Simulation summary

| Formula | Functional | Remark | Result |
|---|---|---|---|
| GaN(0001) with an ErAu<sub>2</sub> overlayer | r2SCAN | - | interface energy 1.06 J m-2 |
| Cu<sub>3</sub>Au(111) on La<sub>2</sub>SiO<sub>5</sub>(−101) | r2SCAN+rVV10 | this method failed a lab check: a work of adhesion's change between two substrates | ideal work of separation 0.94 J m-2; min(W<sub>sep</sub>, 2γ_metal) 0.94 J m-2; equilibrium contact angle 115 ° |
| 4H-SiC channel with a SrO dielectric | r2SCAN with hybrid band edges | a learned potential made the glass; this method failed a lab check: barrier for electrons | ΔE<sub>c</sub> (SrO relative to 4H-SiC) -0.871 eV |
| crystalline CdW on amorphous HfO2 | r2SCAN with HSE06 band edges | a learned potential made the glass; doubtful | φ<sub>Bp</sub> 4.145 eV |